Sn4GeC3 (P-43m)
functional: DFT-PBEsol
E_mix (ref. SnC and SnGe, both F-43m): 217.3 meV atom⁻¹

Sn4Ge3C (No. 215)
functional: AM05
remark: doubtful: it includes the strain energy of another functional's geometry
E_mix (ref. SnC and SnGe, both F-43m): 147.0 meV atom⁻¹